{"formula": "YZn3PAs2", "sg": "P-6m2", "case": "+2.25% biaxial strain in the (11-20) plane", "xc": "PET-OMAD-S (machine-learned potential)", "strain energy [meV/atom]": 8.064, "mean biaxial stress (tension positive) [GPa]": 2.220}
{"formula": "CsBiF6", "sg": "R-3, no. 148", "case": "+5.4% shear strain between [1-100] and [0001]", "xc": "GGA-PBE", "remark": "doubtful: the differences between the cells may be largely numerical noise or rounding", "CBM effective mass [m₀]": 1.32}
{"formula": "Ca2HfGeO6", "sg": "P4/mmm, no. 123", "xc": "GGA-PBEsol", "formation energy [eV atom⁻¹]": -2.83}
{"formula": "Pb2HfTiO6", "sg": "Pmm2", "xc": "GGA-PBEsol", "remark": "without LO-TO splitting", "highest optical phonon frequency at Γ [1/cm]": 721}